Calculated properties

[r²SCAN] Sc in hcp Ru at the symmetric tilt grain boundary with boundary plane (11-21) and rotation axis [1-100], solute swapped for a Ru atom 1.9 Å from the plane of the boundary, one per 0.84 nm² of boundary area (remark: this method missed its lab check): segregation energy ΔE_seg from a bulk Ru substitutional site (negative if bound) = -0.37 eV